| compound | symmetry | case | functional | remark | binding energy (energy released on pairing) for neutral defects [eV] |
|---|---|---|---|---|---|
| monoclinic HfO2 | P21/c | Sr on Hf's site next to Y on Hf's site | HSE | the host may rearrange around Sr_Hf–Y_Hf(0); the host may rearrange around Sr_Hf(0) | 0.64 |